## Sn<sub>2</sub>HfNa<sub>6</sub>S<sub>9</sub> (C2/m, no. 12)
HSE06 results
theoretical band gap with spin-orbit coupling: 2.61 eV

## ReMo<sub>5</sub>CuCa<sub>17</sub>O<sub>36</sub> (P1, no. 1)
HSE06 results
theoretical band gap with spin-orbit coupling: 1.64 eV

## Ag15Ge2P15N32 (P1)
HSE06 results
theoretical band gap with spin-orbit coupling: 2.72 eV
density: 6.23 g/cm³
energy above competing phases: 178 meV/atom

## In<sub>15</sub>PbTe<sub>8</sub>S<sub>16</sub> (Cm, no. 8)
HSEsol results
theoretical band gap with spin-orbit coupling: 1.42 eV
density: 4.53 g/cm³
energy above competing phases: 57 meV/atom

## Sr32Ge8N31H (P1)
r2SCANh results
theoretical band gap with spin-orbit coupling: 1.46 eV
density: 4.85 g/cm³
energy above competing phases: 43 meV/atom

## Sn<sub>8</sub>Al<sub>15</sub>SbO<sub>32</sub> (P1, no. 1)
r2SCANh results
theoretical band gap with spin-orbit coupling: 3.73 eV
density: 4.13 g/cm³
energy above competing phases: 142 meV/atom

## GaGeSe (R-3m), temperature: 300, carriers: electrons, doping: 19
r2SCAN's bands with HSE06's correction to the gap (with spin-orbit coupling) results
theoretical band gap with spin-orbit coupling: 1.02 eV

## ordered AlSb<sub>0.125</sub>P<sub>0.875</sub> (P3m1, no. 156)
HSE06 results
theoretical band gap with spin-orbit coupling: 1.85 eV
density: 2.68 g/cm³
energy above competing phases: 36 meV/atom